Simulation summary

Sn3Si2GeO12 (P2) by HSE03 => calculated band gap 3.36 eV
SrMg2N2 (P-3m1), Sb substituting for Mg, 12.5% Sb by PBE (remark: doubtful) => total spin magnetic moment of the cell 0.111 μ_B, maximum local spin moment 0.017 μ_B
Ge3Si3N8 (Cc), neutral Si vacancy (site 1 of 3), 28-atom cell by PBE => total spin magnetic moment of the cell 4 μ_B, maximum local spin moment 0.613 μ_B
orthorhombic TiNbTaHfO8 (Cmm2, #35) by r2SCAN => electronic density of states near the Fermi level (within about 0.4 eV) 0.334 states/eV per atom, spin polarization near E_F 80.92 %, maximum local spin moment 0.801 μ_B
rhombohedral ordered Si0.5Ge0.25Sn0.25 (R3m, #160) by PBE => mean atomic volume 24.8 A^3/atom
tetragonal WCu2S4 (P-42m, #111), 2D form, 2-layer-thick film by r2SCAN+D3(BJ) => VBM depth below vacuum 5.87 eV
MnGe (P213) by PBE => mean atomic volume 13.5 A^3/atom
orthorhombic Mg3Be2O5 (Imm2, #44) by MACE-MPA-0+D3(BJ) (machine-learned potential) => Voigt–Reuss–Hill shear modulus 57.05 GPa, E_Hill 148.1 GPa, maximum phonon frequency at Γ (simulation cell) 833.5 cm⁻¹, Poisson's ratio from the Hill-averaged bulk and shear moduli 0.298, speed of sound (longitudinal, polycrystalline) 8.206 km/s, transverse acoustic velocity v_T in polycrystalline form 4.399 km/s
rhombohedral ordered Sn0.25Ge0.75 (R3m, #160), neutral V_Sn, 28-atom host supercell, Sn-rich regime by PBE+D3(BJ) (remark: doubtful: it includes the strain energy of another functional's geometry) => formation energy E_f 1.45 eV
rhombohedral Hg4Cd4TeS3Se4 (R3m, #160) by PBE+D3 (remark: doubtful: it includes the strain energy of another functional's geometry) => formation energy referenced to the R3m phases of CdHgSSe and CdHgTeSe 6.769 meV per atom
Sn3Ge6Se2S4Te3 (Cm) by HSE06 (remark: doubtful: it includes the strain energy of another functional's geometry) => formation energy referenced to the P3m1 phases of SnGe2Se2Te and SnGe2S2Te 1.676 meV per atom
GaSe, neutral Ga vacancy in a sheet, 36-atom cell, Se-rich by SevenNet-l3i5 (machine-learned potential) => formation energy E_f 0.97 eV